{"compound": "Ba2 F1 Fe2 La1 O6", "space_group": "#129", "method": "r2SCAN+U", "bulk modulus [GPa]": 121}
{"compound": "MgPt2O4(OH)F", "space_group": "P63/m", "method": "DFT-r2SCAN", "calculated band gap [eV]": 2.2}
{"compound": "GaSn3I5Cl4", "space_group": "P-3", "method": "HSE06+D3", "calculated band gap [eV]": 2.7}
{"compound": "Ac1 Gd1 O6 U1", "space_group": "#11", "method": "DFT-r2SCAN", "largest atomic moment [μB]": 6.84, "magnetisation [T]": 0.00, "lead of parallel spins over the best other order [meV per magnetic atom]": -1}
{"compound": "As1 Cu3 Se3 W1", "space_group": "#217", "system": "spin-paired calculation", "method": "DFT-r2SCAN", "density [g/cm³]": 6.49, "cohesive energy [eV/atom]": 4.05}
{"compound": "Ca2Zr10Sb2N5", "space_group": "I-4m2", "method": "DFT-r2SCAN", "magnetic moment [μB/atom]": 0.0}
{"compound": "Co3 Cu1 Ge4", "space_group": "#6", "method": "DFT-PBEsol", "density [g/cm³]": 8.40, "energy above competing phases [meV/atom]": 15, "states at Fermi level [per eV per atom]": 0.31}
{"compound": "Ca6 Ga2 Pt1", "space_group": "#189", "system": "compare: mixture", "method": "DFT (LDA)", "volume in LDA [Å³ per atom]": 26.28, "formation energy in LDA [eV per atom]": -0.490, "largest moment on an atom in LDA [μB]": 0.00}
{"compound": "Pd8Zn3Al4Ge", "space_group": "Pm-3m", "system": "(321) surface", "method": "DFT-r2SCAN", "surface energy [J/m2]": 1.4}
{"compound": "Cd4 Cl1 H1 S4", "space_group": "#11", "method": "r2SCAN+rVV10", "magnetic moment [μB/atom]": 0.0}
{"compound": "K1 N2 Nb1", "space_group": "#61", "method": "DFT-HSE06", "calculated band gap [eV]": 3.2}
{"compound": "H6 Mg2 Ru1", "space_group": "#225", "system": "neutral ruthenium vacancy, Ru-rich regime", "method": "DFT-r2SCAN", "formation energy [eV]": 4.5}
{"compound": "C14 Cs2 Ni3 Te4", "space_group": "#175", "method": "DFT-r2SCAN", "density [g/cm³]": 4.34, "energy above competing phases [meV/atom]": 4, "cohesive energy [eV/atom]": 5.91, "states at Fermi level [per eV per atom]": 0.10}
{"compound": "PaCoSn", "space_group": "F-43m", "method": "DFT-r2SCAN", "magnetic moment [μB/atom]": 0.0}
{"compound": "As4 Ga1 In3 Te4 Zn4", "space_group": "#1", "method": "r2SCAN+rVV10", "shear modulus [GPa]": 27, "Young's modulus [GPa]": 71}
{"compound": "(20-1)-oriented Ni2 O5 Zn1 surface", "space_group": "#12", "method": "RPBE", "remark": "relaxed again to a volume 8% larger than its try's", "adsorption energy of H by RPBE [eV]": -0.77, "adsorption energy of OOH by RPBE [eV]": 4.19, "adsorption energy of H less that of OOH by RPBE [eV]": -4.96}
{"compound": "Ce1 Pt8", "space_group": "#155", "method": "DFT-r2SCAN", "volume [Å³/atom]": 17}
{"compound": "V3Re4N6", "space_group": "P-6m2", "method": "DFT-PBEsol", "shear modulus [GPa]": 248, "Young's modulus [GPa]": 613}
{"compound": "Cu3Au4Al7O14", "space_group": "R-3m", "method": "DFT-HSE06", "calculated band gap [eV]": 1.8}
{"compound": "Ag1 F4 Y1", "space_group": "#62", "method": "DFT-r2SCAN", "magnetic moment [μB/atom]": 0.0}
{"compound": "F32 Li1 Pa4 Tl11", "space_group": "#6", "method": "PBE0", "calculated band gap [eV]": 5.4}
{"compound": "yttrium oxycarbonate", "space_group": "#63", "method": "DFT-HSE06", "calculated band gap [eV]": 6.0}
{"compound": "C1 Si3 V2 Zr3", "space_group": "#193", "method": "DFT-r2SCAN", "bulk modulus [GPa]": 151}
{"compound": "Sc2HfSiO4(AsO4)2", "space_group": "Imma", "system": "neutral O vacancy", "method": "DFT-r2SCAN", "change of the net moment by a vacancy [μB]": 0.00}
{"compound": "PbCoMnF6", "space_group": "R3", "method": "DFT-HSE06", "magnetic moment [μB/atom]": 0.2}
{"compound": "Li1 Mg1 Na1 Sb1 Se4 Tl1", "space_group": "#186", "method": "r2SCAN+rVV10", "bulk modulus [GPa]": 39}
{"compound": "Hf1 O6 Sn4", "space_group": "#114", "method": "DFT-r2SCAN", "volume [Å³/atom]": 22}
{"compound": "Mn11Ge8", "space_group": "Pnma", "method": "DFT-r2SCAN", "shear modulus [GPa]": 63, "Young's modulus [GPa]": 149}
{"compound": "Ba2 C3", "space_group": "#12", "method": "DFT-HSE06", "calculated least direct gap [eV]": 0.77, "calculated band gap with spin-orbit coupling [eV]": 0.77}
{"compound": "H2 Rb1 S3", "space_group": "#5", "method": "DFT-HSE06", "calculated least direct gap [eV]": 3.34, "calculated band gap with spin-orbit coupling [eV]": 3.15}
{"compound": "Mg6 O8 Sn1", "space_group": "#212", "method": "DFT-HSE06", "volume [Å³/atom]": 10}
{"compound": "nickel metavanadate", "space_group": "#12", "method": "r2SCAN+U", "density [g/cm³]": 4.29, "energy above competing phases [meV/atom]": 11}